[DFT-r2SCAN] Y2AgIn3 (Fmmm): Vzz at the Ag nucleus = 6.99 ×10²¹ V/m², EFG asymmetry (Ag) = 0.02
[DFT-r2SCAN] V5WAl2 (Pbam): Vzz at the W nucleus = 11.5 ×10²¹ V/m², EFG asymmetry (W) = 0.40, Vzz at the Al nucleus = 0.44 ×10²¹ V/m², EFG asymmetry (Al) = 0.74, modulus of the aluminum nuclear quadrupole coupling e²Qq/h = 1.58 MHz, highest ν_NQR(Al) = 0.436 MHz